Simulation summary

Q: What does Boltzmann equation in PET-MAD, on a structure that the potential relaxed and DFT didn't give for ordered Hf$_{0.5}$Zr$_{0.5}$O$_{2}$ (I$\bar{4}$m2) (temperature: 300)?
A: The coherence (tunnelling) conductivity normalised to total κ$_{L}$ at 300 K (BTE, MLIP force constants) is 3.25 %, the four-phonon scattering fraction for heat-carrying phonons at 300 K (BTE, MLIP) is 10.3 %, the phonon mean free path at 50% cumulative lattice thermal conductivity at 300 K (BTE, machine-learning potential) is 28.7 nm, the κ$_{lat}$ (a axis, 300 K, MLIP-BTE) is 14.41 W/(m K), the phononic thermal conductivity κ$_{ph}$ parallel to the crystallographic b axis at 300 K from the BTE with a machine learning potential (MLP) is 14.41 W/(m K) and the lattice thermal conductivity κ$_{L}$ in the c direction at 300 K from the phonon BTE with a machine learning interatomic potential is 4.53 W/(m K).

As measured, V2O5 (Pmmn) has a thermal conductivity of 4.4 W/(m K) (298 K).
Task: estimate the Boltzmann equation in PET-MAD, on a structure that the potential relaxed and DFT didn't result for V$_{2}$O$_{5}$ (C2/m) (temperature: 300).
Answer: coherence (tunnelling) conductivity normalised to total κ$_{L}$ at 300 K (BTE, MLIP force constants) 7.72 %, four-phonon scattering fraction for heat-carrying phonons at 300 K (BTE, MLIP) 16.9 %, phonon mean free path at 50% cumulative lattice thermal conductivity at 300 K (BTE, machine-learning potential) 11.1 nm, κ$_{lat}$ (a axis, 300 K, MLIP-BTE) 4.56 W/(m K), phononic thermal conductivity κ$_{ph}$ parallel to the crystallographic b axis at 300 K from the BTE with a machine learning potential (MLP) 7.03 W/(m K) and lattice thermal conductivity κ$_{L}$ in the c direction at 300 K from the phonon BTE with a machine learning interatomic potential 2.02 W/(m K)

Task: estimate the Boltzmann equation in PET-MAD, on a structure that the potential relaxed and DFT didn't result for BaSrTe2 (P-3m1) (temperature: 300).
Answer: coherence (tunnelling) conductivity normalised to total κ$_{L}$ at 300 K (BTE, MLIP force constants) 7.03 %, four-phonon scattering fraction for heat-carrying phonons at 300 K (BTE, MLIP) 16.0 %, phonon mean free path at 50% cumulative lattice thermal conductivity at 300 K (BTE, machine-learning potential) 23.5 nm, κ$_{lat}$ (a axis, 300 K, MLIP-BTE) 4.94 W/(m K), phononic thermal conductivity κ$_{ph}$ parallel to the crystallographic b axis at 300 K from the BTE with a machine learning potential (MLP) 4.94 W/(m K) and lattice thermal conductivity κ$_{L}$ in the c direction at 300 K from the phonon BTE with a machine learning interatomic potential 4.99 W/(m K)

Q: What does Boltzmann equation in PET-OMat, on a structure that the potential relaxed and DFT didn't give for KNa$_{2}$NiO$_{2}$ (I4/mmm) (temperature: 300)?
A: The coherence (tunnelling) conductivity normalised to total κ$_{L}$ at 300 K (BTE, MLIP force constants) is 13.00 %, the four-phonon scattering fraction for heat-carrying phonons at 300 K (BTE, MLIP) is 19.0 %, the phonon mean free path at 50% cumulative lattice thermal conductivity at 300 K (BTE, machine-learning potential) is 4.4 nm, the κ$_{lat}$ (a axis, 300 K, MLIP-BTE) is 2.40 W/(m K), the phononic thermal conductivity κ$_{ph}$ parallel to the crystallographic b axis at 300 K from the BTE with a machine learning potential (MLP) is 2.40 W/(m K) and the lattice thermal conductivity κ$_{L}$ in the c direction at 300 K from the phonon BTE with a machine learning interatomic potential is 1.56 W/(m K).

Task: estimate the Boltzmann equation in PET-MAD, on a structure that the potential relaxed and DFT didn't result for ordered Cd$_{0.5}$Zn$_{0.5}$Se (I$\bar{4}$2d) (temperature: 300, grain: 50).
Answer: coherence (tunnelling) conductivity normalised to total κ$_{L}$ at 300 K (BTE, MLIP force constants) 2.21 %, four-phonon scattering fraction for heat-carrying phonons at 300 K (BTE, MLIP) 15.3 %, phonon mean free path at 50% cumulative lattice thermal conductivity at 300 K (BTE, machine-learning potential) 136.3 nm, κ$_{lat}$ (a axis, 300 K, MLIP-BTE) 6.25 W/(m K), phononic thermal conductivity κ$_{ph}$ parallel to the crystallographic b axis at 300 K from the BTE with a machine learning potential (MLP) 6.25 W/(m K) and lattice thermal conductivity κ$_{L}$ in the c direction at 300 K from the phonon BTE with a machine learning interatomic potential 5.59 W/(m K)

Task: estimate the Boltzmann equation in PET-MAD, on a structure that the potential relaxed and DFT didn't result for LuY3Al2O9 (P21/c) (temperature: 300).
Answer: coherence (tunnelling) conductivity normalised to total κ$_{L}$ at 300 K (BTE, MLIP force constants) 28.68 %, four-phonon scattering fraction for heat-carrying phonons at 300 K (BTE, MLIP) 4.8 %, phonon mean free path at 50% cumulative lattice thermal conductivity at 300 K (BTE, machine-learning potential) 31.8 nm, κ$_{lat}$ (a axis, 300 K, MLIP-BTE) 2.71 W/(m K), phononic thermal conductivity κ$_{ph}$ parallel to the crystallographic b axis at 300 K from the BTE with a machine learning potential (MLP) 1.91 W/(m K) and lattice thermal conductivity κ$_{L}$ in the c direction at 300 K from the phonon BTE with a machine learning interatomic potential 2.07 W/(m K)

Q: What does Boltzmann equation in PET-MAD, on a structure that the potential relaxed and DFT didn't give for Cd3V2O8 (P21/c) (temperature: 300)?
A: The coherence (tunnelling) conductivity normalised to total κ$_{L}$ at 300 K (BTE, MLIP force constants) is 60.88 %, the four-phonon scattering fraction for heat-carrying phonons at 300 K (BTE, MLIP) is 20.7 %, the phonon mean free path at 50% cumulative lattice thermal conductivity at 300 K (BTE, machine-learning potential) is 2.0 nm, the κ$_{lat}$ (a axis, 300 K, MLIP-BTE) is 0.81 W/(m K), the phononic thermal conductivity κ$_{ph}$ parallel to the crystallographic b axis at 300 K from the BTE with a machine learning potential (MLP) is 0.76 W/(m K) and the lattice thermal conductivity κ$_{L}$ in the c direction at 300 K from the phonon BTE with a machine learning interatomic potential is 1.00 W/(m K).

Q: What does Boltzmann equation in PET-MAD, on a structure that the potential relaxed and DFT didn't give for TlLa2NbMo2O12 (C2/c) (temperature: 300)?
A: The coherence (tunnelling) conductivity normalised to total κ$_{L}$ at 300 K (BTE, MLIP force constants) is 28.51 %, the four-phonon scattering fraction for heat-carrying phonons at 300 K (BTE, MLIP) is 9.0 %, the phonon mean free path at 50% cumulative lattice thermal conductivity at 300 K (BTE, machine-learning potential) is 10.7 nm, the κ$_{lat}$ (a axis, 300 K, MLIP-BTE) is 1.69 W/(m K), the phononic thermal conductivity κ$_{ph}$ parallel to the crystallographic b axis at 300 K from the BTE with a machine learning potential (MLP) is 1.37 W/(m K) and the lattice thermal conductivity κ$_{L}$ in the c direction at 300 K from the phonon BTE with a machine learning interatomic potential is 1.33 W/(m K).